At the rev-vdW-DF2 level, the decomposition of surface-bound CH4 to surface-bound CH3 and hydrogen adatom on Rh(211) shows a C-H distance in the transition state (breaking bond) of 1.56 Å, a magnitude of the transition state's imaginary frequency (rigid slab) of 772 cm-1, a net Bader charge on the adsorbate in the transition state of -0.05 e and a zero-point correction to the forward barrier of -0.13 eV.

At the CCSD(T)//ωB97X-D3(BJ) level, the gas-phase dissociative electron attachment e⁻ + HfMeF → HfMe⁻ + F (remark: not checked against measurements; the spin-orbit correction may lower a closed shell slightly too much) shows a thermochemical threshold energy at 0 K of 6.79 eV.

According to r2SCAN+rVV10, ZrO2 (polar orthorhombic Pca2₁) doped with Mg on 3.12% of the cation sublattice and charge-balanced by vacancies on 1.56% of O sites ((111) film at 0% biaxial strain, one quasi-random Zr31MgO63 cell, uniform polarization reversal with oxygen crossing the cation planes, through Pbcm) (remark: not checked against measurements) has a switching barrier of 127.7 meV per formula unit, an energy of the reversed state relative to the start, with the dopants left in place of 0.0 meV per formula unit, a spontaneous polarization (half the charge switched along c) of 65.6 μC/cm² and a spontaneous polarization (normal to the film) of 38.3 μC/cm².

According to r2SCAN with semicore states, an O atom (bonded to 1 In, 1 Ga and 1 Zn at 1.86 to 2.13 Å) in amorphous In-Ga-Zn oxide (In:Ga:Zn = 5:1:3) (defect-free, quenched sample 4) (remark: such values missed their lab check; a learned potential made the glass) has a quadrupole coupling C_Q of ¹⁷O of 4.71 MHz.